DFT results

rhombohedral (R3m) InGaZnO4 in which 6.25% of the Zn is replaced by Sr ([Sr] = 7.7×10²⁰ cm⁻³) (Ga and Zn on distinct layers, neutral supercell dopants, host r2SCAN lattice constants, m site symmetry) was studied in r²SCAN (remark: not checked against measurements), where its average Sr nearest-neighbor distance equals 2.302 angstrom, its d_min(Sr–NN) equals 2.254 angstrom, its largest first-shell Sr–neighbor separation equals 2.318 angstrom, its displacement of the Sr atom from its ideal lattice site equals 0.05 angstrom, its mean nearest-neighbour distance at the substitution site in the pristine host equals 1.987 angstrom and its average linear lattice strain if the cell were allowed to relax equals 0.360 %.